{"formula": "In2PBi", "sg": "#122", "xc": "LDA", "formation enthalpy [eV/atom]": -0.08}
{"formula": "CuNi3In4", "sg": "#229", "xc": "HSE06", "formation enthalpy [eV/atom]": -0.16}
{"formula": "Mo2IrSi3", "sg": "#123", "xc": "LDA", "formation enthalpy [eV/atom]": -0.32}
{"formula": "VNb2Rh3", "sg": "#123", "xc": "r²SCAN+rVV10", "formation enthalpy [eV/atom]": -0.44}
{"formula": "RbKAuSb", "sg": "#11", "xc": "LDA", "formation enthalpy [eV/atom]": -0.51}
{"formula": "ScGa4N5", "sg": "#87", "xc": "HSE06", "formation enthalpy [eV/atom]": -0.46}
{"formula": "ScKF4", "sg": "#123", "xc": "r2SCAN", "formation enthalpy [eV/atom]": -3.80}
{"formula": "Ca2RuIrGaSi", "sg": "Pmm2", "xc": "rev-vdW-DF2", "formation enthalpy [eV/atom]": -0.58}
{"formula": "RbKIn2PbSn", "sg": "Imm2", "xc": "r2SCAN", "formation enthalpy [eV/atom]": -0.31}
{"formula": "AsPO4", "sg": "Cmcm", "xc": "HSE06", "formation enthalpy [eV/atom]": -1.72}
{"formula": "NaScCdH6", "sg": "#174", "xc": "PBEsol", "formation enthalpy [eV/atom]": -0.21}
{"formula": "Pb2HgSnSe4", "sg": "#166", "xc": "r²SCAN+rVV10", "formation enthalpy [eV/atom]": -0.47}
{"formula": "Bi2Te2Se", "sg": "#71", "xc": "PBEsol", "formation enthalpy [eV/atom]": -0.19, "measured": "Bi2Te2Se (R-3m): formation enthalpy -112 kJ/mol"}
{"formula": "TaNb2W2Mo", "sg": "#38", "xc": "HSE06", "formation enthalpy [eV/atom]": -0.08}
{"formula": "Zn2PdNi", "sg": "P4/mmm", "xc": "HSE06", "formation enthalpy [eV/atom]": -0.47}
{"formula": "GaAlAsN", "sg": "Pmc21", "xc": "PET-OMAD-S (machine-learned potential)", "formation enthalpy [eV/atom]": -0.49}
{"formula": "Pt4SiGe3", "sg": "Pm", "xc": "AM05", "remark": "doubtful: it includes the strain energy of another functional's geometry", "formation enthalpy [eV/atom]": -0.57}
{"formula": "HfPt2In", "sg": "P4/mmm", "xc": "SOGGA", "formation enthalpy [eV/atom]": -0.80}
{"formula": "Sr3Ga2O6", "sg": "#139", "xc": "LDA", "formation enthalpy [eV/atom]": -2.81}
{"formula": "Ba3SrAu2O4I2", "sg": "Cm", "xc": "MACE-MPA-0 (machine-learned potential)", "formation enthalpy [eV/atom]": -2.00}
{"formula": "Ti3Ge", "sg": "#221", "xc": "RPA@r²SCAN", "formation enthalpy [eV/atom]": -0.39}
{"formula": "LiLa2AuO2Te2", "sg": "P-4m2", "xc": "r2SCAN", "formation enthalpy [eV/atom]": -2.28}
{"formula": "Ru3Ni3Ge2Si", "sg": "#189", "xc": "PBEsol", "formation enthalpy [eV/atom]": -0.37}
{"formula": "Li3Sc3Ag3AlGa2", "sg": "#44", "xc": "MACE-MPA-0 (machine-learned potential)", "formation enthalpy [eV/atom]": -0.33}
{"formula": "LiFeBr4", "sg": "#65", "xc": "HSE06", "formation enthalpy [eV/atom]": -1.08}
{"formula": "CuPbBi", "sg": "#216", "xc": "LDA", "formation enthalpy [eV/atom]": 0.13}
{"formula": "CsZnInBr5Cl", "sg": "#1", "xc": "r2SCAN", "formation enthalpy [eV/atom]": -1.41}
{"formula": "Pb2ClF5", "sg": "I4mm", "xc": "HSE06", "formation enthalpy [eV/atom]": -1.94}
{"formula": "MoPdNi2Ge2", "sg": "#99", "xc": "PBEsol", "formation enthalpy [eV/atom]": -0.29}
{"formula": "RbAlO2 (rubidium aluminate)", "sg": "#122", "xc": "r²SCAN+D3(BJ)", "formation enthalpy [eV/atom]": -2.83}
{"formula": "Ta2Se", "sg": "#129", "xc": "r²SCAN+D3(BJ)", "formation enthalpy [eV/atom]": -0.53}
{"formula": "TiRh2Ga", "sg": "#123", "xc": "SOGGA", "formation enthalpy [eV/atom]": -0.78}